Formula, Space group, Case, Theory, Remark, Result
4H-silicon carbide, -, "F interstitial, 4H structure, charge state -1, electron-phonon scattering not included, defect density 1e20 cm^-3", PBEsol (partly with r²SCAN force constants) + T-matrix and Boltzmann transport, "the same calculation in r2SCAN missed its lab check on dopants that give free carriers; the defect's scattering is probably a little low; from a small supercell, whose images affect the defect strongly", mean phonon-defect scattering rate (2 THz) 0.15 ns⁻¹; mean phonon-defect scattering rate (3 THz) 0.75 ns⁻¹; mean phonon-defect scattering rate (4 THz) 2.4 ns⁻¹; mean phonon-defect scattering rate (6 THz) 14 ns⁻¹; mean phonon-defect scattering rate (8 THz) 51 ns⁻¹; mean phonon-defect scattering rate (12 THz) 63 ns⁻¹
diamond cubic Si, Fd-3m, "interstitial Ag, charge +1, no free-carrier scattering, 1e20 defects/cm³", HSE06 (partly with r²SCAN force constants) + T-matrix and Boltzmann transport, the same calculation in r2SCAN missed its lab check on dopants that give free carriers, mean phonon-defect scattering rate (1 THz) 0.72 ns⁻¹; mean phonon-defect scattering rate (1.5 THz) 10 ns⁻¹; mean phonon-defect scattering rate (2 THz) 520 ns⁻¹; mean phonon-defect scattering rate (3 THz) 48 ns⁻¹; mean phonon-defect scattering rate (4 THz) 81 ns⁻¹; mean phonon-defect scattering rate (6 THz) 130 ns⁻¹